Calculated properties

PET-OMat-S (machine-learned potential) run on cubic ordered Hf0.5Zr0.5Mn2 (F-43m) finished: isotropic shear modulus μ (Hill approximation) = 32.22 GPa, aggregate Young's modulus Y (VRH) = 89.85 GPa, C11 = 197.0 GPa, C12 = 114.3 GPa, C44 = 27.26 GPa, Poisson's ratio (Voigt–Reuss–Hill average) = 0.394
GGA-PBEsol run on rhombohedral Ca2PBr (R-3m), at the lattice parameters of Ca2PI finished: isotropic shear modulus μ (Hill approximation) = 15.35 GPa, aggregate Young's modulus Y (VRH) = 38.42 GPa, C11 = 62.20 GPa, C12 = 16.21 GPa, C13 = 8.64 GPa
GGA-PBEsol run on monoclinic Sr4GeSI2 (P2/m) finished: isotropic shear modulus μ (Hill approximation) = 16.96 GPa, aggregate Young's modulus Y (VRH) = 41.90 GPa, Poisson's ratio (Voigt–Reuss–Hill average) = 0.235, longitudinal wave velocity of the polycrystalline aggregate = 3.361 km/s, polycrystalline transverse sound velocity = 1.977 km/s, Θ_D (elastic) = 201.5 K
PET-OMAD-S (machine-learned potential) run on EuGe2-type barium disilicide, at 0.5 gigapascals finished: isotropic shear modulus μ (Hill approximation) = 34.36 GPa, aggregate Young's modulus Y (VRH) = 85.01 GPa, C11 = 109.1 GPa, C12 = 37.23 GPa, C13 = 35.02 GPa, C33 = 66.66 GPa
GAM run on tetragonal Li2TlPO4 (I-42m) finished: isotropic shear modulus μ (Hill approximation) = 14.40 GPa, aggregate Young's modulus Y (VRH) = 39.78 GPa, C11 = 77.03 GPa, C12 = 67.42 GPa, C13 = 34.62 GPa
PET-OMAD-S (machine-learned potential) run on monoclinic In5GaAs2Bi4 (C2) finished: isotropic shear modulus μ (Hill approximation) = 16.12 GPa, aggregate Young's modulus Y (VRH) = 42.67 GPa, Poisson's ratio (Voigt–Reuss–Hill average) = 0.323, longitudinal wave velocity of the polycrystalline aggregate = 3.019 km/s, polycrystalline transverse sound velocity = 1.542 km/s, Θ_D (elastic) = 159.9 K
PET-OMAD-S+D3(BJ) (machine-learned potential) run on BiSbS2Br2 (P-1) finished: isotropic shear modulus μ (Hill approximation) = 18.04 GPa, aggregate Young's modulus Y (VRH) = 46.20 GPa, ω_max(Γ) of the simulation cell = 308.8 cm-1, alloy formation enthalpy from the C2/m parent compounds SbSBr and BiSBr = -5.113 meV per atom, Poisson's ratio (Voigt–Reuss–Hill average) = 0.281
PET-OMat-S (machine-learned potential) run on tetragonal intermetallic LaTi2Ga4 (I4/mmm) finished: isotropic shear modulus μ (Hill approximation) = 37.34 GPa, aggregate Young's modulus Y (VRH) = 97.31 GPa, C11 = 143.6 GPa, C12 = 58.06 GPa, C13 = 59.89 GPa, C33 = 105.6 GPa
PET-OMat-S (machine-learned potential) run on tetragonal intermetallic RhAl7 (P4/mmm) finished: isotropic shear modulus μ (Hill approximation) = 31.05 GPa, aggregate Young's modulus Y (VRH) = 81.08 GPa, C11 = 146.5 GPa, C12 = 76.94 GPa, C13 = 34.72 GPa, C33 = 84.04 GPa
MACE-MPA-0 (machine-learned potential) run on monoclinic vanadium tantalum carbide (V2TaC2) (C2/c) finished: isotropic shear modulus μ (Hill approximation) = 116.7 GPa, aggregate Young's modulus Y (VRH) = 304.8 GPa, Poisson's ratio (Voigt–Reuss–Hill average) = 0.306, longitudinal wave velocity of the polycrystalline aggregate = 6.743 km/s, polycrystalline transverse sound velocity = 3.564 km/s, Θ_D (elastic) = 531.9 K
EAM (force field) run on Ta3Cu (P4/mmm) finished: isotropic shear modulus μ (Hill approximation) = 50.89 GPa, aggregate Young's modulus Y (VRH) = 136.4 GPa, C11 = 183.1 GPa, C12 = 133.0 GPa, C13 = 121.9 GPa, C33 = 165.1 GPa
EAM (force field) run on orthorhombic intermetallic Ta4W3Al (Pmmm) finished: isotropic shear modulus μ (Hill approximation) = 76.48 GPa, aggregate Young's modulus Y (VRH) = 202.6 GPa, Poisson's ratio (Voigt–Reuss–Hill average) = 0.325, longitudinal wave velocity of the polycrystalline aggregate = 4.327 km/s, polycrystalline transverse sound velocity = 2.205 km/s, Θ_D (elastic) = 285.1 K
LDA run on trigonal cesium lead bismuth iodide (CsPbBiI6) (P312) (remark: doubtful: it relaxed to a cell whose proportions differ from the given one's by over 8%) finished: isotropic shear modulus μ (Hill approximation) = 2.68 GPa, aggregate Young's modulus Y (VRH) = 7.55 GPa, C11 = 21.73 GPa, C12 = 15.98 GPa, C13 = 9.74 GPa
MACE-MPA-0+D3(BJ) (machine-learned potential) run on orthorhombic cesium platinum sulfide (Cs2PtS2) (Immm) finished: isotropic shear modulus μ (Hill approximation) = 16.83 GPa, aggregate Young's modulus Y (VRH) = 43.49 GPa, Poisson's ratio (Voigt–Reuss–Hill average) = 0.292, longitudinal wave velocity of the polycrystalline aggregate = 3.052 km/s, polycrystalline transverse sound velocity = 1.655 km/s, Θ_D (elastic) = 180.3 K
MACE-MPA-0 (machine-learned potential) run on Zr3IrCu2Zn3 (P-62m) finished: isotropic shear modulus μ (Hill approximation) = 42.70 GPa, aggregate Young's modulus Y (VRH) = 113.9 GPa, C11 = 194.9 GPa, C12 = 79.38 GPa, C13 = 97.38 GPa, C33 = 118.0 GPa
MACE-MPA-0+D3(BJ) (machine-learned potential) run on monoclinic ordered Na1.75Li0.25S (Pm) finished: isotropic shear modulus μ (Hill approximation) = 18.92 GPa, aggregate Young's modulus Y (VRH) = 48.05 GPa, ω_max(Γ) of the simulation cell = 322.2 cm-1, alloy formation enthalpy from the Pnma parent compounds Li2S and Na2S = -1.296 meV per atom, Poisson's ratio (Voigt–Reuss–Hill average) = 0.270, longitudinal wave velocity of the polycrystalline aggregate = 5.335 km/s
PET-MAD-S 1.6+D3(BJ) (machine-learned potential) run on rhombohedral As2S2Se (R-3m) finished: isotropic shear modulus μ (Hill approximation) = 21.11 GPa, aggregate Young's modulus Y (VRH) = 53.70 GPa, C11 = 94.70 GPa, C12 = 42.43 GPa, C13 = 20.51 GPa, C33 = 39.92 GPa
PET-OMat-S (machine-learned potential) run on monoclinic ZnHg3Se2STe (Pm) finished: isotropic shear modulus μ (Hill approximation) = 14.20 GPa, aggregate Young's modulus Y (VRH) = 38.36 GPa, ω_max(Γ) of the simulation cell = 261.2 cm-1, alloy formation enthalpy from the Pm parent compounds Hg4Se2STe and Zn4Se2STe = 7.963 meV per atom, Poisson's ratio (Voigt–Reuss–Hill average) = 0.351, longitudinal wave velocity of the polycrystalline aggregate = 2.979 km/s
PET-OMat-S (machine-learned potential) run on cubic intermetallic Nb6NiPt (Pm-3) finished: isotropic shear modulus μ (Hill approximation) = 81.00 GPa, aggregate Young's modulus Y (VRH) = 212.0 GPa, C11 = 348.5 GPa, C12 = 102.8 GPa, C44 = 60.91 GPa, Poisson's ratio (Voigt–Reuss–Hill average) = 0.309
PET-OMat-S (machine-learned potential) run on orthorhombic intermetallic Au5Al3 (Cmmm) (remark: doubtful: it relaxed to a cell whose proportions differ from the given one's by over 8%) finished: isotropic shear modulus μ (Hill approximation) = 8.01 GPa, aggregate Young's modulus Y (VRH) = 23.48 GPa, Poisson's ratio (Voigt–Reuss–Hill average) = 0.467, longitudinal wave velocity of the polycrystalline aggregate = 3.132 km/s, polycrystalline transverse sound velocity = 0.782 km/s, Θ_D (elastic) = 103.6 K
PET-MAD-S 1.6 (machine-learned potential) run on orthorhombic intermetallic Ti2MoAl3 (Cmmm) finished: isotropic shear modulus μ (Hill approximation) = 59.07 GPa, aggregate Young's modulus Y (VRH) = 152.4 GPa, Poisson's ratio (Voigt–Reuss–Hill average) = 0.290, longitudinal wave velocity of the polycrystalline aggregate = 6.449 km/s, polycrystalline transverse sound velocity = 3.508 km/s, Θ_D (elastic) = 465.1 K
PET-OMat-S (machine-learned potential) run on orthorhombic cobalt aluminum germanide (Co3Al2Ge) (Cmmm) finished: isotropic shear modulus μ (Hill approximation) = 64.06 GPa, aggregate Young's modulus Y (VRH) = 170.3 GPa, Poisson's ratio (Voigt–Reuss–Hill average) = 0.329, longitudinal wave velocity of the polycrystalline aggregate = 5.948 km/s, polycrystalline transverse sound velocity = 3.000 km/s, Θ_D (elastic) = 439.9 K
PET-MAD-S 1.6 (machine-learned potential) run on rhombohedral NbSiC2 (R3m) finished: isotropic shear modulus μ (Hill approximation) = 98.32 GPa, aggregate Young's modulus Y (VRH) = 253.2 GPa, C11 = 354.2 GPa, C12 = 77.91 GPa, C13 = 135.9 GPa, C33 = 391.7 GPa
PET-OMAD-S (machine-learned potential) run on rhombohedral InBNP (R3m) finished: isotropic shear modulus μ (Hill approximation) = 64.51 GPa, aggregate Young's modulus Y (VRH) = 166.2 GPa, C11 = 231.8 GPa, C12 = 71.59 GPa, C13 = 69.52 GPa, C33 = 298.9 GPa